Calculated properties

[RPA, on RPBE's structures] (001)-oriented Ga₃Rh₁₀Ti₇ surface (Cm), sites: 2: CO adsorption energy (RPA) = -1.00 eV
[hybrid DFT (HSE06)] BaBi2S4 (Pnma): calculated band gap = 2.1 eV
[DFT (r2SCAN)] 27H-SiC (P3m1): incompressibility = 226 GPa; vs experiment: SiC (β (cubic), F-43m): bulk modulus 224 GPa
[r2SCAN+rVV10] GaB₃As₄ (I-42m): net magnetic moment μ = 0.0 μB per atom